At the r²SCAN level, BaTi2Se5 [P21/m] shows a formation energy of -1.56 eV/atom.
According to r²SCAN, orthorhombic HfCrSn2 [Cmcm] has a formation energy of 0.02 eV/atom.
According to r²SCAN, orthorhombic Y2Fe3Si4 [Ibam] has a formation energy of -0.47 eV/atom.
According to r²SCAN+U, Li2FeF4 [Cmmm] has a formation energy of -2.80 eV/atom.
According to r²SCAN+rVV10, orthorhombic GaCrGeS5 [Pnma] has a formation energy of -0.70 eV/atom.
According to r²SCAN, tetragonal NiIrCu [P4/nmm] has a formation energy of 0.04 eV/atom.
At the r²SCAN level, monoclinic ZrWO4 [C2/m] shows a formation energy of -2.78 eV/atom.
According to r²SCAN+rVV10, monoclinic Ru2O5 [C2/c] has a formation energy of -1.07 eV/atom.
According to r²SCAN+rVV10, rhombohedral Al4C7 [R-3m] (no spin) has a formation energy of 0.18 eV/atom.